r2SCAN+rVV10 run on wurtzite Ga0.67Sc0.33N(0001) capacitor with W-terminated WN(0001) electrodes under short-circuit boundary conditions, 8 cation planes thick, ordered alloy with zigzag chains of the rarer cation, NiAs-type WN strained to fit the film, single domain, at the interface that the polarization points away from (remark: not checked against measurements; an interface reacted) finished: N_contacts/A for Sc(film)–W(electrode) = 10.6 per nm², length of the shortest contact between scandium in the film and tungsten in the electrode = 3.00 angstrom, average length of interfacial contacts between Sc atoms of the film and W atoms of the electrode = 3.05 angstrom